Computed values

- In5Ga2P7 in #160: r²SCAN softest optical mode frequency at q = 0 (negative if unstable) 33.38 cm^-1, average lattice thermal conductivity at 300 K 29.34 W/m-K, phonon thermal conductivity κph in the plane normal to c at 300 K 31.75 W/m-K, c-axis κ_lat at 300 K 24.52 W/m-K, mean κ_lat of the monoisotopic crystal at T = 300 K 29.67 W/m-K
- B2PAs in I-42d, -3% uniaxial strain along [110]: GGA-PBEsol softest optical mode frequency at q = 0 (negative if unstable) 212.2 cm^-1
- ordered HgSe0.5Te0.5 in #156, uniaxially strained by +1.5% along [1-100]: PET-OMAD-S (machine-learned potential) softest optical mode frequency at q = 0 (negative if unstable) 13.54 cm^-1
- In2Al3P2Sb3 in #160: GGA-PBEsol softest optical mode frequency at q = 0 (negative if unstable) 30.40 cm^-1
- Sr2N2H in C2/c: GGA-PBEsol softest optical mode frequency at q = 0 (negative if unstable) 99.28 cm^-1
- A15 Mo3Al in #223: EAM (force field) softest optical mode frequency at q = 0 (negative if unstable) 158.2 cm^-1
- K2CdGeS4 in C2, on the lattice of K2CdSnS4: GGA-PBEsol softest optical mode frequency at q = 0 (negative if unstable) 54.40 cm^-1, mean high-frequency relative permittivity 4.570, n_avg (long-wavelength limit, mean over directions) 2.138
- lead metastannate in #148: r²SCAN softest optical mode frequency at q = 0 (negative if unstable) 85.97 cm^-1, average lattice thermal conductivity at 300 K 9.721 W/m-K, phonon thermal conductivity κph in the plane normal to c at 300 K 14.01 W/m-K, mean κ_lat of the monoisotopic crystal at T = 300 K 9.788 W/m-K